huntite-type YbAl3B4O12, neutral B vacancy defect (site 1 of 2), 40-atom cell | DFT-PBEsol (remark: 4f levels left out; 4f moments left out) | net spin moment of the cell: 3 μB | largest spin moment on one atom: 0.736 μB
La2Pd5P2 (P4/mmm), S substituting for P, 1 in 8 | DFT-r2SCAN | lattice constant a: 4.232 Å | lattice constant c: 9.286 Å | mean distance from the doped site to its 5 nearest neighbours: 2.680 Å | change in volume per atom: 1.734 %
Sr2CaGa2Ge2 (Immm), neutral Ca vacancy defect, 35-atom cell, from the pure elements | DFT-PBEsol | formation energy: 2.86 eV
VCoSi (Pnma) | DFT-r2SCAN | density of states within about 0.4 eV of the Fermi level: 0.623 states/eV per atom
Cs2MnCl4Br2 (I4/mmm) | MACE-MPA-0 (machine-learned potential) | formation energy: -1.53 eV/atom
Ba2Cu4Zn5 (C2/m), (100) surface, 10.2 Å film | rev-vdW-DF2 | density of states within about 0.2 eV of the Fermi level: 0.448 states/eV per atom
stannite Cu2CdSnS4 (I-42m) | CAM-B3LYP | theoretical gap between filled and empty levels: 3.662 eV
(100) WPt4Cu3 surface (I4/mmm), 3.9 Å film | BEEF-vdW (remark: doubtful: it includes the strain energy of another functional's geometry) | surface energy: 1.80 J/m2
La2Mn2CGe2 (C2/m) | DFT-PBEsol | bulk modulus: 92 GPa
(11-20) Cd5S2Se3 surface (R3m), 8.5 Å film | DFT-HSE06 | mean distance to the nearest neighbour: 2.545 Å | distance between the film's outermost nuclei: 6.971 Å | shortest distance between two atoms: 2.467 Å
(010) Hf3Ti2C2N3 surface (Imm2), 4.5 Å film | DFT-HSE06 | theoretical band gap: 0.00 eV
(001) Ni5Ga6 surface (Immm), 17.8 Å film | SevenNet-0 (machine-learned potential) | surface energy: 0.82 J/m2
HfSeTe (P2_1/m) | r2SCAN+D3(BJ) (remark: doubtful: the gap is so narrow that the bands may be crossed or inverted) | theoretical smallest direct gap: 0.329 eV
Pd4Au5, (001)-oriented slab, about 12 Å thick ({100} on the underlying cubic axes) | DFT-HSE06 | work function: 5.15 eV
(110) Fr2NbBr6 surface (Fm-3m), 11.4 Å film | HISS | density of states within about 0.2 eV of the Fermi level: 0.591 states/eV per atom
Ca2MgIn6, (10-10)-oriented slab, about 11 Å thick (on the ordered crystal's own axes), with Al for the outermost In | DFT-HSE06 | work function: 3.49 eV
Au16Al7Ge (Fmmm), close pair | DFT (LDA) (remark: doubtful: it includes the strain energy of another functional's geometry) | interaction energy of the pair (negative for attraction): -0.121 eV
Hf2Se (P63/mmc) | PET-OMat-S (machine-learned potential) | formation energy: -0.80 eV/atom
(100) Ti3MoC4 surface (I4/mmm), 8.6 Å film | DFT-r2SCAN | mean distance to the nearest neighbour: 2.091 Å | distance between the film's outermost nuclei: 6.553 Å | shortest distance between two atoms: 1.946 Å
(11-20) Sc4RhAu2Ag surface (R-3m), 4.7 Å film | DFT-r2SCAN | density of states within about 0.2 eV of the Fermi level: 0.869 states/eV per atom
monoclinic YNbO4, K replacing Y, 1 in 4 | DFT-r2SCAN | net spin moment of the cell: 2 μB | largest spin moment on one atom: 0.490 μB
(110) RuFeRhGa surface (F-43m), 6.3 Å film | DFT-PBEsol | theoretical band gap: 0.00 eV
(110) MoRu2Ni2 surface (I4mm), 5.5 Å film | HISS | density of states within about 0.2 eV of the Fermi level: 0.690 states/eV per atom
HfRh6Si4 (P-6m2), Co replacing Rh (5-fold site), 1 in 18 | DFT-r2SCAN | lattice constant a: 6.918 Å | lattice constant c: 3.681 Å | mean distance from the doped site to its 5 nearest neighbours: 2.391 Å | change in volume per atom: -0.865 %